- ordered Ga₀.₅Al₀.₅Te (Cm): r2SCAN+rVV10 V/N 31.0 Å³/atom